DFT results

Te(02-21) [R-3, #148], Te-terminated, with Te beneath, from the bulk band edges
functional: HSE06
electron affinity: 4.3 eV
lab value: Te (P3121): electron affinity = 4.6 eV